Computed values

- ScAu3 [P63/mmc]: DFT-r2SCAN average DOS within approximately ±0.4 eV of the Fermi level 0.474 states/eV per atom
- CoNiSi [Pnma, orthorhombic]: DFT-PBEsol average DOS within approximately ±0.4 eV of the Fermi level 0.726 states/eV per atom
- Ni₃O₄ [Fd3̄m, cubic]: DFT-PBEsol average DOS within approximately ±0.4 eV of the Fermi level 0.631 states/eV per atom
- LaPt₅ [P6/mmm, hexagonal], Ptᵢ⁰, 36-atom cell: DFT-PBEsol average DOS within approximately ±0.4 eV of the Fermi level 0.657 states/eV per atom